DFT results

| compound | symmetry | functional | result |
|---|---|---|---|
| BaSr₂Ag₄ | Immm, #71 | r²SCAN | ΔE_f -0.28 eV atom⁻¹ |
| Ho₂Au | Pnma, #62 | r²SCAN | CIE 1976 lightness 78; CIELAB a* -2; CIELAB b* (+ yellow, − blue) 7; CIELAB chroma C* 7 |
| Y₂Pt₄Zn₅ | Fmmm, #69 | r²SCAN | occupation n_4d per Y atom 2.2; normalized first moment of the occupied Y 4d projected density of states about E_F -2.60 eV; occupation n_5d per Pt atom 9.2; normalized first moment of the occupied Pt 5d projected density of states about E_F -3.27 eV; occupation n_3d per Zn atom 10; normalized first moment of the occupied Zn 3d projected density of states about E_F -7.43 eV |
| YNbRh₂Bi₂ | Pmn2₁, #31 | r²SCAN | principal component of the electric field gradient at the yttrium site 1.64 ×10²¹ V/m²; η_Q(Y) 0.97; principal component of the electric field gradient at the niobium site 0.93 ×10²¹ V/m²; η_Q(Nb) 0.76; magnitude of C_Q(Nb) 7.22 MHz; position of the highest-frequency peak in the niobium NQR spectrum 1.15 MHz |
| Fe₃Co | P4/nmm, #129 | r²SCAN | single-crystal elastic constant C11 262 GPa; single-crystal elastic constant C12 157 GPa; single-crystal elastic constant C13 148 GPa; single-crystal elastic constant C33 260 GPa; single-crystal elastic constant C44 120 GPa; single-crystal elastic constant C66 121 GPa |
| Mg₂HfFe₉ | R-3m, #166 | r²SCAN | ρλ along the worst axis 16.8 ×10⁻¹⁶ Ω m²; spin polarization P of the electric current 64 % |
| Sc₂Au₇Zn₁₂ | P-3, #147 | r²SCAN | calculated band gap 0.00 eV |
| RaTl2Po2 | R-3m | r2SCAN + SOC | VB spin splitting 0.00 meV; valence-band spin-splitting coefficient α 0.00 eV Å; spin-splitting energy ΔE (CB) 0.00 meV; conduction-band spin-splitting coefficient α 0.00 eV Å |
| TaNb2S6 | C2/m | r2SCAN+rVV10 | calculated E_g^SOC 0.00 eV |
| Ba₄ZnTiTa₂O₁₂ | P4/mmm, #123 | r2SCAN shifted to the HSE06 gap | long-wavelength limit of the optical refractive index n_∞ 2.14; ε_∞ 4.59; refractive index at 589 nm 2.20; double refraction at long wavelengths 0.007; Δn at 589 nm 0.008; V_d 25 |
| LaAu4Al4 | P42/nmc | r²SCAN | volume per atom 19.4 Å^3/atom |
| Cd₄MnS₅ | R3m, #160 | r2SCAN+rVV10 | ΔE to next VB (same spin) 0.05 eV |
| Sc₂Pd₈Te | P4/mmm, #123 | r²SCAN | unscreened plasma energy of the conduction electrons 3.15 eV; minimum unscreened plasma energy over polarizations 2.96 eV; lowest-energy plasmon 9.05 eV; solar-weighted absorptance of an optically thick sample 42 %; VLT (10 nm film) 15 %; width of the hyperbolic frequency range 0.00 eV |
| BaZr₂S₄ | Cmcm, #63 | r²SCAN | volume per atom 22.7 Å^3/atom |
| Rh₆ZnP₄ | P-6m2, #187 | r²SCAN | volume per atom 13.6 Å^3/atom |
| PbTh(AsO4)2 | C2/m | r²SCAN | n-type DOS effective mass 1.2 mₑ; effective DOS N_c (T = 300 K) 3.3e+19 cm⁻³; energy separation between the two lowest conduction bands 0.58 eV; hole mass 2.4 mₑ; m_h* (DOS) 4.0 mₑ; effective density of states for holes at T = 300 K 2e+20 cm⁻³ |
| Ba₂CuAuP₂ | P-6m2, #187 | r2SCAN+rVV10 | Ba 5d partial density of states at the Fermi level per eV per Ba atom 0.22; Cu 3d partial density of states at the Fermi level per eV per Cu atom 0.008; Au 5d partial density of states at the Fermi level per eV per Au atom 0.052; P 3p partial density of states at the Fermi level per eV per P atom 0.084 |
| PbGa₂Se₂S₂ | Cccm, #66 | r2SCAN+rVV10 | principal component of the electric field gradient at the selenium site -13.7 ×10²¹ V/m²; η_Q(Se) 0.75; principal component of the electric field gradient at the sulfur site -6.81 ×10²¹ V/m²; η_Q(S) 0.84; magnitude of C_Q(S) 11.4 MHz; position of the highest-frequency peak in the sulfur NQR spectrum 6.35 MHz |
| Y5PS5 | C2/m | r²SCAN | ΔE_f -2.31 eV atom⁻¹ |
| Y₆Al₂N | Fm-3m, #225 | r²SCAN | average atomic basin volume of yttrium from Bader analysis 19.6 Å3; average atomic basin volume of aluminum from Bader analysis 41.6 Å3; average atomic basin volume of nitrogen from Bader analysis 15.1 Å3 |
| Tl3YAc2Se6 | C2/m | r2SCAN+rVV10 | shortest Y–Se bond length 2.89 angstrom; shortest Ac–Se bond length 3.09 angstrom; shortest Tl–Se bond length 3.28 angstrom |
| Ca₄Pd₂Al₃ | C2/m, #12 | r²SCAN | volume per atom 24.5 Å^3/atom |
| K₂MgSiO₄ | Pca2₁, #29 | r²SCAN | energy separation between the two highest valence bands 0.00 eV |
| Sc₂Nb₃C₄ | C2/m, #12 | r²SCAN | single-crystal elastic constant C44 126 GPa; single-crystal elastic constant C55 126 GPa; single-crystal elastic constant C66 155 GPa; single-crystal elastic constant C15 -3.5 GPa; single-crystal elastic constant C25 -7.8 GPa; single-crystal elastic constant C35 12.8 GPa |